V2MoSe6 (space group P-1), P-1 order
functional: BEEF-vdW
remark: doubtful: it includes the strain energy of another functional's geometry
energy relative to the C2/m order: 21.63 meV/atom